{"formula": "reaction Ir(EtCp)(cod)* → Ir(cyclo[CCH2CH2CHCHCH2CH2CH])(EtCp)* + H* on Ir(211) precovered with 7.7 NH per nm²", "case": "1.82 nm² cell, cod: 1,5-cyclooctadiene", "xc": "harmonic transition-state theory on r2SCAN+rVV10//rev-vdW-DF2", "remark": "the same calculation in rev-vdW-DF2 missed its lab check on clean surfaces' barriers; any barrier to entering the layer is left out; may be too fast, as any rise to the separated fragments isn't counted", "log10 of the reaction probability per collision from the gas (300 °C, if the layer doesn't block it)": -0.4}
{"formula": "surface reaction HCHO_ads → CH2_ads + O_ads on Mo(110) with 1.7 × 10¹⁴ cm⁻² of preadsorbed C6H6", "case": "1.75 nm² cell", "xc": "harmonic transition-state theory on rev-vdW-DF2", "remark": "this method missed its lab check on clean surfaces' barriers; any barrier to entering the layer is left out", "log10 of the reaction probability per collision from the gas (300 °C, if the layer doesn't block it)": 0.0}
{"formula": "splitting of surface-bound CH3OH into surface-bound CH2OH and H on the ruthenium (10-15) surface already carrying 1.8 cyclopentadienyl ligands per square nanometer", "case": "1.69 nm² cell", "xc": "harmonic transition-state theory on optB88-vdW//rev-vdW-DF2", "remark": "the same calculation in rev-vdW-DF2 missed its lab check on clean surfaces' barriers; the barrier may be too high, as the path starts above the reactants' lowest state; any barrier to entering the layer is left out", "log10 of the reaction probability per collision from the gas (300 °C, if the layer doesn't block it)": -2.9}
{"formula": "the reaction Rh(acac)(cod)* → Rh(cod)* + acac* on Rh(211) precovered with 5.6 Al per nm²", "case": "1.78 nm² cell, acac: acetylacetonate, cod: 1,5-cyclooctadiene", "xc": "harmonic transition-state theory on optB88-vdW//rev-vdW-DF2", "remark": "the same calculation in rev-vdW-DF2 missed its lab check on clean surfaces' barriers; no saddle was found on the path; may be too fast, as any rise to the separated fragments isn't counted", "log10 of the reaction probability per collision from the gas (300 °C)": 0.0}